DFT results

## Be (P63/mmc), +1.6% equibiaxial strain in (0001)
GGA-PBEsol results
near-Fermi-level density of states (DOS, window half-width ≈ 0.2 eV): 0.070 states/eV per atom
mean in-plane stress (negative in compression): 5.154 GPa

## Cu3Au-type Pt3Cd
GGA-PBE results
near-Fermi-level density of states (DOS, window half-width ≈ 0.2 eV): 0.955 states/eV per atom
average v_F: 4.155 10⁵ m/s
polycrystalline shear modulus in the Voigt-Reuss-Hill approximation: 51.26 GPa
aggregate Young's modulus Y (VRH): 141.1 GPa
elastic tensor component C11: 232.4 GPa
elastic tensor component C12: 168.0 GPa